Computed values

Calculations on tetragonal GaAuTi$_{2}$ (P4/mmm) with DFT-r2SCAN yield a Ga quadrupolar coupling constant C$_{Q}$ (absolute value) of 36.2 MHz and a highest NQR transition frequency for Ga of 18.1 MHz.
Calculations on monoclinic C$_{14}$H$_{16}$N$_{2}$O$_{2}$S$_{4}$ (P2$_{1}$/c) with r²SCAN+rVV10 yield a N quadrupolar coupling constant C$_{Q}$ (absolute value) of 2.51 MHz and a highest NQR transition frequency for N of 2.11 MHz.
With DFT-r2SCAN, we obtain for tetragonal Co$_{2}$SrSb$_{2}$ (I4/mmm) a Co quadrupolar coupling constant C$_{Q}$ (absolute value) of 40.3 MHz, a highest NQR transition frequency for Co of 8.64 MHz, a V$_{zz}$ at the Sb nucleus of 20.5 ×10²¹ V/m², an electric field gradient asymmetry η at the antimony nucleus of 0.00, a Sb quadrupolar coupling constant C$_{Q}$ (absolute value) of 269 MHz and a highest NQR transition frequency for Sb of 80.6 MHz.
Calculations on tetragonal Pd$_{2}$La$_{2}$Sb (P4/mbm) with DFT-r2SCAN yield a Pd quadrupolar coupling constant C$_{Q}$ (absolute value) of 210 MHz, a highest NQR transition frequency for Pd of 62.4 MHz, a V$_{zz}$ at the Sb nucleus of -21.7 ×10²¹ V/m², an electric field gradient asymmetry η at the antimony nucleus of 0.00, a Sb quadrupolar coupling constant C$_{Q}$ (absolute value) of 284 MHz and a highest NQR transition frequency for Sb of 85.3 MHz.
With DFT-r2SCAN, we obtain for orthorhombic Pd$_{2}$CaSr (Amm2) a Ca quadrupolar coupling constant C$_{Q}$ (absolute value) of 1.10 MHz and a highest NQR transition frequency for Ca of 0.236 MHz.
Calculations on orthorhombic MoV$_{2}$Zr (Immm) with DFT-r2SCAN yield a V quadrupolar coupling constant C$_{Q}$ (absolute value) of 0.591 MHz, a highest NQR transition frequency for V of 0.126 MHz, a V$_{zz}$ at the Mo nucleus of -3.96 ×10²¹ V/m², an electric field gradient asymmetry η at the molybdenum nucleus of 0.27, a Mo quadrupolar coupling constant C$_{Q}$ (absolute value) of 2.11 MHz and a highest NQR transition frequency for Mo of 0.623 MHz.
With r²SCAN+rVV10, we obtain for orthorhombic CuLa$_{2}$CsS$_{4}$ (Cmcm) a La quadrupolar coupling constant C$_{Q}$ (absolute value) of 8.52 MHz, a highest NQR transition frequency for La of 1.83 MHz, a V$_{zz}$ at the Cu nucleus of -2.03 ×10²¹ V/m², an electric field gradient asymmetry η at the copper nucleus of 0.01, a Cu quadrupolar coupling constant C$_{Q}$ (absolute value) of 10.8 MHz and a highest NQR transition frequency for Cu of 5.40 MHz.
With DFT-r2SCAN, we obtain for orthorhombic Ga$_{5}$Cu$_{2}$La (Immm) a Cu quadrupolar coupling constant C$_{Q}$ (absolute value) of 5.26 MHz and a highest NQR transition frequency for Cu of 2.66 MHz.
With DFT-r2SCAN, we obtain for orthorhombic AgK$_{2}$RbO$_{2}$ (Pnnm) a K quadrupolar coupling constant C$_{Q}$ (absolute value) of 6.90 MHz, a highest NQR transition frequency for K of 3.46 MHz, a V$_{zz}$ at the Ag nucleus of -26.0 ×10²¹ V/m², an electric field gradient asymmetry η at the silver nucleus of 0.06, a V$_{zz}$ at the O nucleus of 8.32 ×10²¹ V/m² and an electric field gradient asymmetry η at the oxygen nucleus of 0.28.
Calculations on V8MoRu2 (C2/m) with DFT-r2SCAN yield a Ru quadrupolar coupling constant C$_{Q}$ (absolute value) of 26.4 MHz and a highest NQR transition frequency for Ru of 7.91 MHz.
Calculations on triclinic C$_{7}$H$_{15}$BF$_{3}$N$_{3}$O$_{3}$S (P$\bar{1}$) with r²SCAN+rVV10 yield a S quadrupolar coupling constant C$_{Q}$ (absolute value) of 4.86 MHz and a highest NQR transition frequency for S of 2.45 MHz.
With DFT-r2SCAN, we obtain for rhombohedral ZrYbAs$_{2}$ (R$\bar{3}$m) an As quadrupolar coupling constant C$_{Q}$ (absolute value) of 5.21 MHz and a highest NQR transition frequency for As of 2.60 MHz.
With DFT-r2SCAN, we obtain for tetragonal ZnAu$_{6}$Sc$_{2}$ (P4$_{2}$/mnm) a Zn quadrupolar coupling constant C$_{Q}$ (absolute value) of 5.79 MHz and a highest NQR transition frequency for Zn of 1.61 MHz.
With DFT-r2SCAN, we obtain for Hf2InSb3 (P-4m2) an In quadrupolar coupling constant C$_{Q}$ (absolute value) of 310 MHz and a highest NQR transition frequency for In of 51.6 MHz.
With DFT-r2SCAN, we obtain for tetragonal Al$_{2}$Cs$_{2}$GeSi (P4mm) a Ge quadrupolar coupling constant C$_{Q}$ (absolute value) of 13.7 MHz, a highest NQR transition frequency for Ge of 2.28 MHz, a V$_{zz}$ at the Si nucleus of -1.64 ×10²¹ V/m² and an electric field gradient asymmetry η at the silicon nucleus of 0.00.
Calculations on cubic AmFeBaNaO$_{6}$ (F$\bar{4}$3m) with r²SCAN+U yield a Ba quadrupolar coupling constant C$_{Q}$ (absolute value) of 4.81 MHz, a highest NQR transition frequency for Ba of 2.40 MHz, a V$_{zz}$ at the Fe nucleus of -5.66 ×10²¹ V/m², an electric field gradient asymmetry η at the iron nucleus of 0.00, a V$_{zz}$ at the O nucleus of 7.59 ×10²¹ V/m² and an electric field gradient asymmetry η at the oxygen nucleus of 0.55.